Within r2SCAN+rVV10 shifted to the HSE06 gap, Rb3OBr in Pm-3m, No. 221 is found to have an optical absorption coefficient for vertical transitions at a wavelength of 589 nm of 2.1 per μm and an ideal solar cell efficiency for a 0.5 μm thick absorber with direct absorption only of 25.6 %.
In6Rh5Ni in P2/m, No. 10 was studied in r²SCAN, where its mean atomic volume equals 16 A^3/atom.
β-FeKSiO4 was studied in r2SCAN+U, where its energy offset ΔE to the next same-spin valence band equals 0.00 eV.
Within r2SCAN+rVV10, tricesium monoxide in P63/mcm, No. 193 is found to have a distance between the nearest cesium and oxygen atoms of 2.84 Å.
Within r2SCAN+rVV10 shifted to the HSE06 gap, NpRb3S4 in P2/c, No. 13 is found to have a refractive index extrapolated to infinite wavelength of 2.52, a clamped-ion dielectric permittivity ε(∞) of 6.34, a refractive index n (λ = 589 nm) of 2.30, a long-wavelength refractive-index anisotropy of 0.677, a birefringence at a wavelength of 589 nm of 1.321 and a direct optical absorption onset E_onset at 1 μm⁻¹ of 1.20 eV.
PtPo in R-3m, No. 166 was studied in r2SCAN+rVV10, where its distance between the nearest platinum and polonium atoms equals 2.70 Å.
Within r²SCAN, AlGa2Mn3 in Cmmm, No. 65 is found to have a distance between the nearest manganese and gallium atoms of 2.66 Å and a distance between the nearest manganese and aluminum atoms of 2.68 Å.
Ba2SbO4 in I4/mmm, No. 139 was studied in r²SCAN, where its heat of formation equals -2.4 eV per atom.
Within r²SCAN, CuRhY in Cmcm, No. 63 is found to have a C_abs/V of a small sphere in water (400–700 nm) of 15 μm²/μm³ and a C_abs/V of a small sphere in water (700–1350 nm) of 5.8 μm²/μm³.
Within r²SCAN, Ni4Th3Si4 in Immm, No. 71 is found to have an average Bader volume of Th of 21.6 Å³, an average Bader volume of Ni of 15.1 Å³ and an average Bader volume of Si of 17.4 Å³.
Within r2SCAN+rVV10, RbNaCeBr6 in P-31c is found to have a distance between the nearest cerium and bromine atoms of 2.79 Å, a distance between the nearest sodium and bromine atoms of 2.93 Å and a distance between the nearest rubidium and bromine atoms of 3.36 Å.
Zr5Ge3 in I4/mcm, No. 140 was studied in r²SCAN, where its 4d orbital population per Zr atom (occupied states) equals 3.1, its EF-referenced center of mass of the occupied Zr 4d partial DOS equals -1.59 eV, its 4s orbital population per Ge atom (occupied states) equals 1.3, its EF-referenced center of mass of the occupied Ge 4s partial DOS equals -8.82 eV, its 4p orbital population per Ge atom (occupied states) equals 3.0 and its EF-referenced center of mass of the occupied Ge 4p partial DOS equals -2.78 eV.
AuSc3C in Imma, No. 74 was studied in r²SCAN, where its average Bader volume of Sc equals 11.3 Å³, its average Bader volume of Au equals 37.5 Å³ and its average Bader volume of C equals 17.9 Å³.
Within r²SCAN, beryllium aluminum silicate in P6/mcc, No. 192 is found to have a size of the Al NMR quadrupolar coupling CQ of 2.63 MHz, a highest pure quadrupole resonance frequency of aluminum of 0.790 MHz, a Vzz at the Si nucleus of 0.94 ×10²¹ V/m² and a silicon electric field gradient (EFG) asymmetry parameter of 0.95.
GaIrLaCa in Amm2, No. 38 was studied in r²SCAN, where its G-modulus equals 26.1 GPa, its Young's modulus of elasticity equals 68.5 GPa, its Poisson ratio equals 0.31, its crystallographic density Dx equals 7.36 g/cm³, its bulk modulus equals 60.6 GPa and its universal elastic anisotropy index equals 0.23.
Ir2Ti in C2/m, No. 12 was studied in r²SCAN, where its C_abs/V of a small sphere in water (400–700 nm) equals 6.9 μm²/μm³ and its C_abs/V of a small sphere in water (700–1350 nm) equals 3.2 μm²/μm³.